Simulation summary

At the r2SCAN on HSE06 geometries level, the (N_{As} + Ga_{As}) complex in GaAs (charge 0, spin 1, about Cs symmetry, nucleus: As with 4 Ga at 2.45 to 2.47 Å, 4.02 Å from the atom with the most spin, mean of 2 alike, the lower in isotropic coupling's size of 2 such) (remark: the ground state is unsure; the isotropic part lacks core polarization; in a test radical the isotropic part was over 25% off the all-electron value) shows an A_iso(⁷⁵As) of 24.4 MHz and a ⁷⁵As anisotropic HFCC (A∥ − A_iso)/2 of 7.88 MHz.